Crystal	Symmetry	Case	Functional	Remark	Result
OH on Se's site in free-standing monolayer 1T-HfSe2	-	-	r2SCAN+rVV10 + SOC	such values missed their lab check	E(+/-) - E_VBM 0.64 eV; E_CBM - E(+/-) 0.15 eV; defect level ε(+1/-1) with respect to the vacuum level -5.08 eV
Sn-site Pb in free-standing 1T-SnS2 single layer	-	-	HSE	the defect holds the carrier little better than the perfect sheet does; one charge is never the lowest in HSE06 (negative U); such values missed their lab check	E(+/0) - E_VBM -0.13 eV; E_CBM - E(+/0) 2.65 eV; defect level ε(+1/0) with respect to the vacuum level -7.57 eV
beta-Si3N4	-	Rh_i, charge-state-specific ground-state geometry	DD-r2SCAN	not checked against measurements	E(+/0) - E_VBM 3.90 eV; dε(+1/0)/dP, referenced to the VBM 0 meV/GPa; ∂(E_CBM − ε(+1/0))/∂P 14 meV/GPa
monoclinic HfO2	-	Cu_Hf, N↑ − N↓ equivalent to 1 μB at q = -2 and 0 μB at q = -3	HSE	-	E(2-/3-) - E_VBM 4.36 eV; E_CBM - E(2-/3-) 1.36 eV
ZrO2	No. 29	Ru_Zr	DD-RSH-CAM	less sure for a partly filled d or f shell	E(+/0) - E_VBM 2.52 eV; E_CBM - E(+/0) 3.95 eV; E(0/-) - E_VBM 3.21 eV; E_CBM - E(0/-) 3.26 eV; E(-/2-) - E_VBM 4.46 eV; E_CBM - E(-/2-) 2.01 eV
S on Sn's site in free-standing monolayer SnS (puckered)	-	-	HSE	the same atoms are lower as another defect; an unsure charge correction; such values missed their lab check	E(0/2-) - E_VBM 1.10 eV; E_CBM - E(0/2-) 1.13 eV; defect level ε(0/-2) with respect to the vacuum level -4.11 eV
InAl7N8	Cm	Cr on Al's site, an ordered alloy, on the 4b site with 4 N neighbours at a mean 1.89 Å	DD-RSH-CAM	less sure for a partly filled d or f shell; this method missed its lab check	E(+/0) - E_VBM 2.22 eV; E_CBM - E(+/0) 3.01 eV; E(0/-) - E_VBM 3.94 eV; E_CBM - E(0/-) 1.29 eV
ordered Sc0.125Al0.875N	No. 8	Na_i, alloy with ordered site occupancies	r2SCAN with HSE06 band edges + a polaron self-interaction correction	a lower state may be missing; the host's gap may be too narrow	E(+/0) - E_VBM 4.69 eV; E_CBM - E(+/0) 0.66 eV
added Al atom in a-AlN	-	lowest-energy site per supercell, averaged over supercells	DD-PBE0 on r2SCAN geometries	not checked against measurements; a learned potential made the glass; an electronic state is unsure; a charge between them is left out, as it didn't stay on the guest	E(3+/+) - E_VBM 2.21 eV
added Y atom in a-Si4O5N2	-	lowest-energy site per supercell, averaged over supercells	HSE06 on r2SCAN geometries	not checked against measurements; a learned potential made the glass; an electronic state is unsure	E(+/0) - E_VBM 3.30 eV
free-standing hexagonal BN monolayer with one N atom replaced by Ga	-	-	HSE	such values missed their lab check	E(+/0) - E_VBM 1.58 eV; defect level ε(+1/0) with respect to the vacuum level -4.99 eV; E(0/-) - E_VBM 4.62 eV; defect level ε(0/-1) with respect to the vacuum level -1.95 eV
Sn-site Zn in free-standing 1T-SnSe2 single layer	-	-	dielectric-dependent range-separated hybrid r2SCAN	a shallow level, mostly set by the cell's size; depends on the cell's size; the same atoms are lower as another defect; a charge is only barely stable; such values missed their lab check	E(2+/+) - E_VBM 1.03 eV; E_CBM - E(2+/+) 1.33 eV; defect level ε(+2/+1) with respect to the vacuum level -6.01 eV